First-principles data

formula; space group; system; method; remark; result
CsRb2ReO4 (cesium rubidium rhenium oxide); P-42c; -; r2SCAN meta-GGA; -; energy relative to the ordered I-4 structure 3.716 meV/atom
AuAlSe2; I-42d; -; HSE06 hybrid DFT; -; formation energy per atom -0.61 eV per atom
Hf2TiS5Se; P3m1; with the lattice vectors of Hf2SnS5Se; rev-vdW-DF2; -; median energy of optical transitions 2.625 eV
arsenic(II) sulfide; C2/c; under 3 GPa pressure; rMS-RPBEl; -; directionally averaged hole effective mass (harmonic mean) 0.695 m_e
C6F8O4; P-1; -; PBEsol+D3(BJ); doubtful; me* 5.66 m_e
Lu3C2 (lutetium carbide); P-3m1; -; HSE06 hybrid DFT; -; compression modulus 62 GPa
Hf2ZrTiO8; P-42m; -; r2SCAN meta-GGA; doubtful; directionally averaged hole effective mass (harmonic mean) 2.456 m_e
dimanganese phosphide; P63/mmc; -; DFT (PBEsol); doubtful: it relaxed to a cell whose proportions differ from the given one's by over 8%; "density of states within about 0.2 eV of the Fermi energy 0.843 states/eV per atom; shear modulus (VRH average) 119.3 GPa; Young's modulus (Voigt–Reuss–Hill average) 306.2 GPa; elastic stiffness constant C11 340.9 GPa; elastic stiffness constant C12 95.21 GPa; elastic stiffness constant C13 232.8 GPa"